First-principles data

## TiAgAl<sub>2</sub> (I-4m2)
PBEsol+DMFT results
maximum long-time d-shell magnetic moment in the paramagnetic phase: 0.335 μB
max. d-shell μ<sub>inst</sub>: 1.710 μB
quasiparticle mass enhancement: 1.210

## Fe<sub>13</sub>Co<sub>2</sub>Pt (P4/mmm), Ni-on-Fe substitution (Ni<sub>Fe</sub>) (site 4 of 4), 3.85% Ni
PBEsol+DMFT results
maximum long-time d-shell magnetic moment in the paramagnetic phase: 2.276 μB
max. d-shell μ<sub>inst</sub>: 2.604 μB

## NiSiP<sub>2</sub> (P3m1)
PBEsol+DMFT results
maximum long-time d-shell magnetic moment in the paramagnetic phase: 0.071 μB
max. d-shell μ<sub>inst</sub>: 1.012 μB
quasiparticle mass enhancement: 1.210

## LiSr4Fe3O12 (Im-3m), neutral O vacancy (next to 2 Fe), 40-atom cell
PBEsol+DMFT results
maximum long-time d-shell magnetic moment in the paramagnetic phase: 3.286 μB
max. d-shell μ<sub>inst</sub>: 3.497 μB

## ordered MgCo<sub>2</sub>As<sub>0.5</sub>P<sub>1.5</sub> (Amm2)
PBEsol+DMFT results
maximum long-time d-shell magnetic moment in the paramagnetic phase: 0.190 μB
max. d-shell μ<sub>inst</sub>: 1.342 μB
quasiparticle mass enhancement: 1.360

## TaVSi2As2 (P4mm), W substituting for V, 1 in 4
PBEsol+DMFT results
maximum long-time d-shell magnetic moment in the paramagnetic phase: 0.144 μB
max. d-shell μ<sub>inst</sub>: 1.797 μB

## Na<sub>4</sub>MoN<sub>2</sub>S<sub>2</sub> (P-1)
PBEsol+DMFT results
maximum long-time d-shell magnetic moment in the paramagnetic phase: 0.090 μB
max. d-shell μ<sub>inst</sub>: 1.691 μB

## Sc<sub>2</sub>FeRuCo<sub>4</sub>C<sub>2</sub> (I4/mmm)
PBEsol+DMFT results
maximum long-time d-shell magnetic moment in the paramagnetic phase: 0.772 μB
max. d-shell μ<sub>inst</sub>: 1.855 μB
quasiparticle mass enhancement: 1.929

## TiCr2 (Fd-3m), Hf substituting for Ti, 1 in 8
PBEsol+DMFT results
maximum long-time d-shell magnetic moment in the paramagnetic phase: 0.120 μB
max. d-shell μ<sub>inst</sub>: 1.997 μB

## PdNi<sub>7</sub> (R-3m), Cu-on-Ni substitution (Cu<sub>Ni</sub>) (site 3 of 4), 14.3% Cu
PBEsol+DMFT results
maximum long-time d-shell magnetic moment in the paramagnetic phase: 0.432 μB
max. d-shell μ<sub>inst</sub>: 1.043 μB

## CrFePd<sub>6</sub> (P4/mmm)
PBEsol+DMFT results
maximum long-time d-shell magnetic moment in the paramagnetic phase: 4.237 μB
max. d-shell μ<sub>inst</sub>: 4.342 μB

## SrFeO<sub>2</sub>Cl (C2/m), (010) slab, 7.8 Å film
PBEsol+DMFT results
remark: not the ground state
maximum long-time d-shell magnetic moment in the paramagnetic phase: 4.703 μB
max. d-shell μ<sub>inst</sub>: 4.730 μB

## MnGeCl<sub>4</sub> (C2/m), neutral Cl-on-Ge antisite defect (Cl<sub>Ge</sub>), 36-atom cell
PBEsol+DMFT results
maximum long-time d-shell magnetic moment in the paramagnetic phase: 4.861 μB
max. d-shell μ<sub>inst</sub>: 4.875 μB

## Ti3SnC (Pm-3m)
PBEsol+DMFT results
maximum long-time d-shell magnetic moment in the paramagnetic phase: 0.242 μB
max. d-shell μ<sub>inst</sub>: 1.630 μB
quasiparticle mass enhancement: 1.276

## LaYRhCu (F-43m), (110) slab, 7.4 Å film
PBEsol+DMFT results
maximum long-time d-shell magnetic moment in the paramagnetic phase: 0.052 μB
max. d-shell μ<sub>inst</sub>: 1.213 μB
quasiparticle mass enhancement: 1.021

## HfNiPdSn (F-43m)
PBEsol+DMFT results
maximum long-time d-shell magnetic moment in the paramagnetic phase: 0.052 μB
max. d-shell μ<sub>inst</sub>: 0.965 μB
quasiparticle mass enhancement: 1.140

## GaS (R-3m), Ru substituting for S, 1 in 14
PBEsol+DMFT results
maximum long-time d-shell magnetic moment in the paramagnetic phase: 1.941 μB
max. d-shell μ<sub>inst</sub>: 2.199 μB

## Mg<sub>5</sub>MnS<sub>6</sub> (C2/m), Bi-on-Mn substitution (Bi<sub>Mn</sub>), 1 in 4
PBEsol+DMFT results
maximum long-time d-shell magnetic moment in the paramagnetic phase: 4.815 μB
max. d-shell μ<sub>inst</sub>: 4.835 μB

## gadolinium nickelate (GdNiO<sub>3</sub>) (R-3c), N-on-O substitution (N<sub>O</sub>), 8.33% N
PBEsol+DMFT results
maximum long-time d-shell magnetic moment in the paramagnetic phase: 0.537 μB
max. d-shell μ<sub>inst</sub>: 1.328 μB

## Ba2VS4 (I4/mmm)
PBEsol+DMFT results
maximum long-time d-shell magnetic moment in the paramagnetic phase: 0.811 μB
max. d-shell μ<sub>inst</sub>: 1.902 μB

## MnAl (P4/mmm), Hf substituting for Mn, 1 in 16
PBEsol+DMFT results
maximum long-time d-shell magnetic moment in the paramagnetic phase: 2.522 μB
max. d-shell μ<sub>inst</sub>: 2.925 μB

## Zr6RuTe2 (P-62m)
PBEsol+DMFT results
maximum long-time d-shell magnetic moment in the paramagnetic phase: 0.071 μB
max. d-shell μ<sub>inst</sub>: 1.517 μB
quasiparticle mass enhancement: 1.012

## FeIr<sub>2</sub>Ni (I-4m2)
PBEsol+DMFT results
maximum long-time d-shell magnetic moment in the paramagnetic phase: 1.562 μB
max. d-shell μ<sub>inst</sub>: 2.267 μB
quasiparticle mass enhancement: 2.375

## Ba<sub>2</sub>MnZn<sub>2</sub>As<sub>2</sub>O<sub>2</sub> (I4/mmm)
PBEsol+DMFT results
maximum long-time d-shell magnetic moment in the paramagnetic phase: 4.675 μB
max. d-shell μ<sub>inst</sub>: 4.707 μB